substitutional Zr on the Cu site in amorphous Cu50Ta50 (mean over sites) was studied in RPBE on r²SCAN geometries (remark: not checked against measurements; a learned potential made the glass; only 1 site gave a value; sites were chosen for an easy hop of the host's atom), where its dopant–vacancy pair binding energy, adjacent Cu vacancy, positive if attractive equals 0.00 eV and its ΔE‡ for the hop into a neighboring Cu vacancy equals 0.37 eV. P on Cu's site in amorphous Cu50Zr50 (mean over sites) was studied in RPBE on r²SCAN geometries (remark: not checked against measurements; a learned potential made the glass; only 1 site gave a value; sites were chosen for an easy hop of the host's atom), where its dopant–vacancy pair binding energy, adjacent Cu vacancy, positive if attractive equals -0.05 eV and its ΔE‡ for the hop into a neighboring Cu vacancy equals 0.41 eV. substitutional Ge on the Cu site in amorphous Cu50Ta50 (mean over sites) was studied in PBEsol on r²SCAN geometries (remark: not checked against measurements; a learned potential made the glass; only 1 site gave a value; sites were chosen for an easy hop of the host's atom), where its dopant–vacancy pair binding energy, adjacent Cu vacancy, positive if attractive equals 0.15 eV and its ΔE‡ for the hop into a neighboring Cu vacancy equals 1.45 eV. Within PBEsol on r²SCAN geometries, substitutional K on the Cu site in amorphous Cu50Ta50 (mean over sites) (remark: not checked against measurements; a learned potential made the glass; some hops differ from the host atom's; only 2 sites gave a value; sites were chosen for an easy hop of the host's atom) is found to have a dopant–vacancy pair binding energy, adjacent Cu vacancy, positive if attractive of 0.82 eV. W on Cu's site in amorphous Cu50Zr50 (mean over sites) was studied in RPBE on r²SCAN geometries (remark: not checked against measurements; a learned potential made the glass; some hops differ from the host atom's; only 1 site gave a value; sites were chosen for an easy hop of the host's atom), where its dopant–vacancy pair binding energy, adjacent Cu vacancy, positive if attractive equals 0.15 eV.